{"formula": "wurtzite AlN", "case": "P_{N} defect, q = +1, 1 unpaired spin, defect density 1e20 cm⁻³, RTA at 300 K without phonon-carrier scattering", "xc": "r2SCAN + T-matrix and Boltzmann transport", "remark": "this method missed its lab check on dopants that give free carriers; the defect's scattering is probably a little low; leaves out scattering by the defect's spin or reorientation", "ν at 50% cumulative κL [THz]": 3.5, "MFP at the 50% point of the phonon thermal conductivity accumulation function [nm]": 150}
{"formula": "4H-SiC", "case": "Fe_{Si} defect, 4H polytype, hexagonal Si site, neutral charge state, defect concentration 1 × 10²⁰ cm⁻³, T = 300 K, within the RTA", "xc": "HSE06 (partly with r2SCAN force constants) + T-matrix and Boltzmann transport", "remark": "the same calculation in r2SCAN missed its lab check; from a small supercell, whose images affect the defect strongly", "ν at 50% cumulative κL [THz]": 3.5, "MFP at the 50% point of the phonon thermal conductivity accumulation function [nm]": 1200}